With DFT-r2SCAN, we obtain for lanthanum at the beryllium position in bromellite (BeO) (remark: may be far off, from a poor partition) a Q_Bader(La), q = +1 of 2.01 e.
Calculations on lanthanum at the tin position in cassiterite (SnO₂) with DFT-r2SCAN yield a Q_Bader(La), q = -1 of 2.17 e.
With DFT-r2SCAN, we obtain for lanthanum at the hafnium position in o-HfO₂ [Pca2₁] a Q_Bader(La), q = +1 of 2.12 e and a Q_Bader(La), q = -1 of 2.14 e.
Calculations on La on Ga's site in zinc-blende GaSb [F-43m] with r²SCAN+rVV10 yield a Q_Bader(La), q = +2 of 1.56 e and a Q_Bader(La), q = 0 of 1.47 e.
Calculations on a top La atom (originally bonded to 9 F) carrying 2 I (the surface has 2 F fewer) on LaF₃(0001) surface (in-plane supercell area: 1.33 nm2) with r²SCAN+rVV10 yield a Bader partial charge on the lanthanum atom of 2.31 e, a total ligand charge by Bader partitioning of -1.34 e, a displacement of the La atom toward the vacuum of 0.02 Å, a smallest bond length linking the lanthanum atom to the surface of 2.40 Å and a residual coordination number of the La atom to the surface of 8.
Calculations on a top La atom (originally bonded to 6 O) carrying 3 Cl (the surface has 3 H on its O atoms) on bare hexagonal La2O3(0001) (1.20 nm² cell) with r²SCAN+rVV10 (remark: a state may be metastable) yield a Bader partial charge on the lanthanum atom of 2.12 e, a total ligand charge by Bader partitioning of -2.33 e, a displacement of the La atom toward the vacuum of 0.26 Å, a smallest bond length linking the lanthanum atom to the surface of 2.33 Å and a residual coordination number of the La atom to the surface of 5.
Calculations on lanthanum at the indium position in rhombohedral GaInZnO₄ [R3m] with DFT-r2SCAN yield a Q_Bader(La), q = 0 of 2.14 e.
Calculations on lanthanum at the cadmium position in wurtzite CdSe with r²SCAN+rVV10 yield a Q_Bader(La), q = +1 of 1.86 e.
With r²SCAN+rVV10, we obtain for lanthanum at the antimony position in rhombohedral Sb₂Te₃ a Q_Bader(La), q = 0 of 1.67 e.